Computed values

Calculations on ZrSi2O6 in No. 5 with HSE yield a calculated bandgap energy of 6.94 eV.

With PW91, we obtain for rhombohedral Al4C3 (biaxially strained by -0.8% in the (0001) plane) a hole effective mass (harmonic mean over directions) of 0.736 m_e, an elastic strain energy of 2.026 meV atom⁻¹ and a ⟨σ_∥⟩ (tension positive) of -3.490 GPa.

With MACE-MPA-0 (machine-learned potential), we obtain for Na5InGe2 in No. 11 a formation energy per atom of -0.09 eV atom⁻¹.

Calculations on In4GaAl2P7 in No. 160 (uniaxial strain ε = -3% along [0001]) with GGA-PBEsol yield an electron effective mass of 0.15 m_e.